DFT results

r2SCAN+rVV10 gives pseudomorphic Hf/ML-MoS$_{2}$, where ML denotes a single layer of MoS$_{2}$ (2 monolayers) a work function of 4.26 eV, a shortest distance from the first layer to substrate S of 2.57 Å, a magnitude of the top layer's Hirshfeld spin moment per atom of 0.98 μB and a top layer's d-band centre relative to the Fermi level of 1.75 eV.

r2SCAN+rVV10 predicts that monoclinic (P21/c) Hf0.5Zr0.5O2 with Sc on 6.25% of the cation sites and compensating vacancies on 1.56% of the O sites (clamped to the polar phase's (111) plane at 0% biaxial strain, in its own lowest orientation, one quasi-random Hf15Zr15Sc2O63 cell) (remark: the monoclinic phase is strongly distorted) has an effective coordination number of Sc of 5.7, a mean bond length of Sc of 2.123 Å, an effective coordination number of Hf of 6.2, a mean bond length of Hf of 2.113 Å, an effective coordination number of Zr of 6.2 and a mean bond length of Zr of 2.131 Å.

B2GP-PLYP-D3(BJ)//ωB97X-D3(BJ) predicts that the gas-phase dissociative electron attachment e⁻ + SiMe2(nPr) → SiMe(nPr) + CH3⁻ (remark: not checked against measurements) has a thermochemical threshold energy at 0 K of 2.72 eV.

scalar-relativistic r2SCAN gives an isolated pair of neutral S and Lu atoms (lowest electronic state found, positive if the Lu end is positive) a dipole moment (1.2 Å apart) of -0.70 D, a dipole moment (1.3 Å apart) of -0.77 D, a dipole moment (1.4 Å apart) of -0.13 D, a dipole moment (1.5 Å apart) of 1.26 D, a dipole moment (1.6 Å apart) of 2.40 D and a dipole moment (1.8 Å apart) of 3.91 D.

LAK on r2SCAN geometries gives an In atom (bonded to 4 O; to 5 O without the defect; 2.17 Å from the defect) at an O vacancy (charge +2; the missing O was bonded to 1 In and 3 Zn; nearest metals Zn at 1.9 Å, Zn at 2.1 Å, In at 2.2 Å, Zn at 2.5 Å and Zn at 3.6 Å) in amorphous In-Ga-Zn oxide (In:Ga:Zn = 1:1:4) (remark: such values missed their lab check, which had only other elements; a learned potential made the glass) a quadrupole coupling C_Q of ¹¹⁵In of -146 MHz.

B2GP-PLYP-D3(BJ)//ωB97X-D3(BJ) gives the gas-phase dissociative ionization e⁻ + TiCl3(NMe2) → TiCl2(NMe2) + Cl⁺ + 2 e⁻ (remark: not checked against measurements) a thermochemical threshold energy at 0 K of 17.20 eV.

ωB97M-V/SMD//B3LYP-D4 with no outer waters gives the displacement of 2 H$_{2}$O from aqueous [Al(H$_{2}$O)$_{6}$]³⁺ by one C$_{6}$H$_{5}$O$_{3}$⁻ anion to form [Al(C$_{6}$H$_{5}$O$_{3}$)(H$_{2}$O)$_{4}$]²⁺ (ligand, in any protonation state: maltolate) (remark: this method missed its lab check; the method's mean absolute error on like measurements is 8.1 log units) a log10 of the binding constant at 25 °C of 25.5 and a standard Gibbs energy of reaction at 25 °C of -145.3 kJ/mol.

scalar-relativistic r2SCAN gives the isolated neutral He–O diatomic system (lowest electronic state found) an energy of the next electron configuration found above the lowest (1.2 Å apart) of 0.65 eV, an energy of the next electron configuration found above the lowest (1.3 Å apart) of 0.41 eV, an energy of the next electron configuration found above the lowest (1.6 Å apart) of 0.94 eV, an energy of the next electron configuration found above the lowest (1.8 Å apart) of 0.47 eV, an energy of the next electron configuration found above the lowest (2 Å apart) of 0.24 eV and an energy of the next electron configuration found above the lowest (2.2 Å apart) of 0.12 eV.

r2SCAN+rVV10 gives a surface O atom (bonded to H and Si, and to Zr of the adsorbate; 0.1 Å above the adsorbate-free surface's top heavy atom; one of 2 alike) beside intact adsorbed ZrF4 on α-cristobalite SiO2(101) with 4.9 single silanols per nm² (coverage 0.61 per nm²) a bond length O-H of 0.97 Å, a bond length O-Si of 1.66 Å and a bond length O-Zr (to the adsorbate) of 2.41 Å.

r2SCAN+rVV10//rev-vdW-DF2 gives the reaction Co(tmeda)Cl2* + SiH3* → Co(tmeda)Cl* + SiH3Cl* on Si-terminated CoSi2(111) (tmeda: tetramethylethylenediamine) (remark: this method puts whole depositions too far uphill) a reaction energy (each species adsorbed separately) of 0.51 eV.

HSE06 on r2SCAN+rVV10 geometries predicts that a free-standing HfO$_{2}$ slab (parent phase: monoclinic P21/c, orientation: (011), cation layers: 6) (bare) (remark: not checked against measurements; the k-mesh can miss a band edge) has an ionisation energy (mean of both faces) of 7.01 eV, an electron affinity (mean of both faces) of 1.69 eV and a theoretical band gap (counting any surface states) of 5.32 eV.

PBEsol on r2SCAN+rVV10 geometries gives an unsupported 5-cation-layer (111) slab cleaved from ferroelectric o-ZrO$_{2}$ (Pca21) (polar axis c, with 1 NH3 taken up on each face per 46 Å² cell) (remark: not checked against measurements; includes the effect of the field from its faces' net charge) an excess energy per surface area (mean of both faces, relative to the crystal and free NH3 at 0 K) of 0.837 J/m², an energy relative to the bulk monoclinic (P21/c) phase and free NH3 at 0 K of 291.3 meV per cation and an energy change from the bare film (per NH3 taken up, negative if favorable) of -1.297 eV.

PBE0-D3(BJ)//ωB97X-D3(BJ) predicts that the gas-phase dissociative electron attachment e⁻ + SiH2(SiMe3) → SiH2 + SiMe3⁻ (remark: not checked against measurements) has a thermochemical threshold energy at 0 K of 2.00 eV.

r2SCAN predicts that Ce$_{\mathrm{Mg}}$ in B1 MgO (charge +2) has a displacement of Ce from the lattice site of 0.00 Å.

r2SCAN gives an O atom (bonded to 2 In, 1 Ga and 1 Zn; 2.63 Å from the defect) at an O vacancy holding one H (charge -1; as H on metal; the missing O was bonded to 3 In; nearest metals In at 1.9 Å, In at 2.2 Å, In at 2.4 Å, In at 2.5 Å and Ga at 3.6 Å) in amorphous InGaZnO_x (In/Ga/Zn molar ratio 5/1/6) (remark: such values missed their lab check; a learned potential made the glass; it may ionize in a larger cell; metals trap two of the electrons, and in HSE06 such forms are almost never as stable as charge +1; includes a lasting rearrangement of the glass) a quadrupole coupling C_Q of ¹⁷O of 1.81 MHz and a field-gradient asymmetry η of 0.82.

rev-vdW-DF2 gives scission of surface-bound Pt(CH$_{3}$)(CO) into surface-bound Pt(CH$_{3}$) and CO on Pt(111) (remark: this method missed its lab check) an activation barrier from the adsorbed reactant of 0.35 eV.

ωB97M-V//ωB97X-D3(BJ) predicts that the gas-phase dissociation Mg(NH2)(NEt2)⁺ → Mg(NEt2) + NH2⁺ (remark: not checked against measurements) has a dissociation energy at 0 K of 7.77 eV.

CCSD(T)//ωB97X-D3(BJ) predicts that the gas-phase dissociative electron attachment e⁻ + AsH(iPr) → AsH⁻ + iPr (remark: not checked against measurements) has a thermochemical threshold energy at 0 K of 1.24 eV.

r2SCAN-D4/SMD//B3LYP-D4 gives the aqueous cleavage of the Si-Si bond of SiH2(OH)-SiH2SiH3 (a cluster model of silicon) by HF2⁻ (3 further explicit waters, etchant at 1 mol/L, associative path) (remark: this method missed its lab check) a Gibbs energy barrier at 25 °C (largest rise from the reactants or any minimum reached first) of 52.6 kJ/mol and a log10 of the Eyring rate per bond in s⁻¹ (25 °C, 1 mol/L of etchant) of 3.6.

rev-vdW-DF2 gives cyclo[C(CH$_{2}$CH$_{3}$)CH$_{2}$CH$_{2}$CH$_{2}$CH]* on Rh(111) a shortest bond from adsorbate C to surface Rh of 2.18 Å and a longest C-C bond length within the adsorbate of 1.53 Å.

PBEsol predicts that the polar Pca2₁ phase of ZrO$_{2}$ with 12.5 cat.% Ce (stress-free, one quasi-random Zr28Ce4O64 cell, uniform polarization reversal through the tetragonal structure) (remark: not checked against measurements) has a switching barrier of 22.3 meV per formula unit, an energy of the reversed state relative to the start, with the dopants left in place of 2.8 meV per formula unit and a spontaneous polarization (half the charge switched along c) of 48.0 μC/cm².

B2GP-PLYP-D3(BJ)//ωB97X-D3(BJ) predicts that the gas-phase ion-pair formation e⁻ + MoCp(OH)2 → Mo(OH)2⁺ + Cp⁻ + e⁻ (remark: not checked against measurements; a ground state's spin is unsure) has a thermochemical threshold energy at 0 K of 8.78 eV.

r2SCAN-D4//ωB97X-D3(BJ) predicts that the gas-phase dissociation CuCp(C2H4) → Cu(C2H4) + Cp (remark: not checked against measurements) has a bond dissociation energy at 0 K of 4.00 eV.

r2SCAN+rVV10 predicts that tetragonal-phase (P4mm) PbTiO$_{3}$(001) with SrO-terminated SrRuO$_{3}$(001) top and bottom contacts shorted together (21 cation planes thick, ending in TiO2, cubic perovskite SrRuO3 strained to fit the film, abrupt single-domain model, at the interface that the polarization points away from) (remark: not checked against measurements) has an areal density of contacts from the film's Ti to the electrode's Sr of 26.6 per nm², a shortest length of contacts from the film's Ti to the electrode's Sr of 3.36 Å, a mean length of contacts from the film's Ti to the electrode's Sr of 3.36 Å, an areal density of contacts from the film's Pb to the electrode's Sr of 6.6 per nm², a shortest length of contacts from the film's Pb to the electrode's Sr of 4.00 Å and a mean length of contacts from the film's Pb to the electrode's Sr of 4.00 Å.